1. FrNiCoF6 (space group Imma): r2SCAN+U shifted to the HSE06 gap refractive index in the long-wavelength limit 1.64, electronic dielectric constant 2.70, n(589 nm) 1.70, long-wavelength Δn 0.062, double refraction for 589 nm light 0.089, direct absorption onset at α = 1 μm⁻¹ 2.51 eV
2. rhombohedral BaAgSeBr (space group R-3m, No. 166): r2SCAN+rVV10 shifted to the HSE06 gap refractive index in the long-wavelength limit 2.21, electronic dielectric constant 4.90, n(589 nm) 2.37, long-wavelength Δn 0.066, double refraction for 589 nm light 0.121, direct absorption onset at α = 1 μm⁻¹ 2.50 eV